compound & symmetry & case & theory & remark & result \\
\hline
wurtzite ZnO & P63mc & vacancy of O next to a vacancy of Zn, charge +1, spin 1/2, about C1 symmetry, nucleus: O with 3 Zn at 1.89 to 1.90 Å, 3.5 Å from the atom with the most spin & DD-PBE0 on HSE06 geometries & - & isotropic ¹⁷O hyperfine coupling a -3.63 MHz; axial ¹⁷O hyperfine coupling b (A∥ = a + 2b) -3.97 MHz; quadrupole coupling eQVzz/h of ¹⁷O 3.19 MHz; net spin on the atom (in its Voronoi cell) 0.022 electrons \\
alpha-quartz SiO2 & P3221 & interstitial H next to interstitial O, charge 0, spin 1/2, about C1 symmetry, nucleus: O with 2 Si at 1.60 to 1.61 Å, 2.32 Å from the atom with the most spin & r2SCAN on HSE06 geometries & in a test radical the isotropic part was over 25% off the all-electron value & isotropic ¹⁷O hyperfine coupling a -35.7 MHz; axial ¹⁷O hyperfine coupling b (A∥ = a + 2b) -13.2 MHz \\
cubic diindium trioxide & - & F interstitial, charge 0, spin 1/2, about C1 symmetry, nucleus: O with 4 In at 2.14 to 2.23 Å, 2.67 Å from the atom with the most spin & r2SCAN on HSE06 geometries & in a test radical the isotropic part was over 25% off the all-electron value & isotropic ¹⁷O hyperfine coupling a -15.0 MHz; axial ¹⁷O hyperfine coupling b (A∥ = a + 2b) -14.6 MHz \\
theta-aluminum(III) oxide & C2/m & H interstitial, charge 0, spin 1/2, about Cs symmetry, nucleus: O with 3 Al at 1.76 to 1.83 Å, 2.46 Å from the atom with the most spin & PBEsol on HSE06 geometries & this charge is never the stable one & isotropic ¹⁷O hyperfine coupling a -32.8 MHz; axial ¹⁷O hyperfine coupling b (A∥ = a + 2b) -7.09 MHz; quadrupole coupling eQVzz/h of ¹⁷O 3.37 MHz; net spin on the atom (in its Voronoi cell) 0.044 electrons \\
β-Ga2O3 & C2/m & C on O's site, charge +1, spin 1/2, on the O site with 3 Ga at a mean 1.87 Å, about Cs symmetry, nucleus: O with 3 Ga at 1.84 to 1.96 Å, 3.2 Å from the atom with the most spin, mean of 2 alike & r2SCAN on HSE06 geometries & this charge is never the stable one; in a test radical the isotropic part was over 25% off the all-electron value & isotropic ¹⁷O hyperfine coupling a -5.87 MHz; axial ¹⁷O hyperfine coupling b (A∥ = a + 2b) -5.00 MHz \\
hafnium zirconate & Pc & C–H defect pair (C$_\text{O}$–H$_\text{i}$), polar orthorhombic phase, Hf and Zr in alternate (001) planes, charge 0, spin 1/2, on the O site with 2 Hf and 1 Zr at a mean 2.11 Å, about C1 symmetry, nucleus: O with 2 Hf at 2.05 to 2.16 Å and 1 Zr at 2.15 Å, 2.83 Å from the atom with the most spin & HSE & this charge is never the stable one & isotropic ¹⁷O hyperfine coupling a -5.28 MHz; axial ¹⁷O hyperfine coupling b (A∥ = a + 2b) -3.20 MHz; quadrupole coupling eQVzz/h of ¹⁷O 1.68 MHz; field-gradient asymmetry η 0.32; net spin on the atom (in its Voronoi cell) 0.021 electrons; net s spin on the atom (in its PAW sphere) 0.001 electrons \\
HfSiO4 & I41/amd & vacancy of Hf next to a vacancy of O, charge -3, spin 1/2, about Cs symmetry, nucleus: O with 1 Si at 1.60 Å and 1 Hf at 1.97 Å, 4.0 Å from the atom with the most spin & PBEsol on HSE06 geometries & - & isotropic ¹⁷O hyperfine coupling a -1.77 MHz; axial ¹⁷O hyperfine coupling b (A∥ = a + 2b) -1.60 MHz; quadrupole coupling eQVzz/h of ¹⁷O -3.25 MHz; net spin on the atom (in its Voronoi cell) 0.020 electrons \\
o-hafnium(IV) oxide & Pca2$_1$ & C dopant on an O site, charge +1, spin 1/2, on the O site with 4 Hf at a mean 2.18 Å, about C1 symmetry, nucleus: O with 1 C at 1.44 Å and 4 Hf at 2.13 to 2.74 Å, 1.44 Å from the atom with the most spin & r2SCAN on HSE06 geometries & the electron may be partly the host's own; in a test radical the isotropic part was over 25% off the all-electron value & isotropic ¹⁷O hyperfine coupling a -22.0 MHz; axial ¹⁷O hyperfine coupling b (A∥ = a + 2b) -17.0 MHz \\